Computed values

At the r2SCAN molecular dynamics level, one impact of a neutral 5 eV O atom on pristine copper (111) surface (normal incidence, impact line 0.71 Å from one top Cu atom and 1.90 Å from another top Cu atom, slab at 0 K) (remark: the total energy wasn't well conserved; one trajectory, not a mean) shows a max. recoil energy (target Cu atoms) of 2.91 eV.